First-principles data

## Zr4TaN4 [I4/m], (001) surface, 6.9 Å film
HSE results
theoretical band-gap energy: 0.00 eV

## Ni4PdS8 [#216], (001) facet, film 14.2 angstroms in thickness
GGA-PBEsol results
specific surface energy: 0.43 J m-2